Crystal	Symmetry	Functional	Theoretical least direct gap [eV]	Theoretical band gap with spin-orbit coupling [eV]
Cs₂Mg₂Po₃	C2/m	r2SCAN+rVV10	1.40	0.98